crystal & space group & case & method & remark & result & measured \\
\hline
MgTiO$_{2}$ & P-1 & - & HSE06 & - & maximum atomic magnetic moment μ$_{max}$ 1.07 μB; volume magnetization μ$_{0M}$ 0.00 T & - \\
Hf2CO2 & P21/m & - & r2SCAN+rVV10 & - & crystal density 11.92 g/cm^3; energy relative to competing phases 97 meV/atom; atomisation energy per atom 8.03 eV per atom; total DOS at the Fermi energy 0.04 per eV per atom & - \\
FeB-type HfB & Pnma & - & r2SCAN & - & computed bandgap 0.0 eV & HfB (phase not stated): band gap = 0 eV (a metal, no gap) \\
YFeOs & Cmcm & - & r2SCAN & - & formation energy from the elements -0.2 eV per atom & - \\
CoInF7 & C2/c & - & r2SCAN+U+rVV10 & the magnetic order is undecided & net magnetic moment μ 0.1 μB per atom & - \\
cesium dibromoiodide (CsIBr$_{2}$) & Pnma & (101) facet & r2SCAN+rVV10 & - & γ$_{surf}$ 0.2 J m⁻² & - \\
ThScAu$_{2}$InSn & P-4m2 & - & HSE06 & - & computed bandgap 0.4 eV & - \\
CrV$_{2}$CN$_{2}$ & P3m1 & - & r2SCAN & - & bulk modulus 355 GPa & - \\